First-principles data

Formula & Symmetry & Functional & Mean density of states in a window of roughly ±0.4 eV centred on E$_F$ [states/eV per atom] & E − E(Pmmn ordering) [meV/atom] \\
\hline
niobium molybdenum selenide NbMoSe$_4$ & Amm2, orthorhombic & rVV10 & 0.439 & 2.075 \\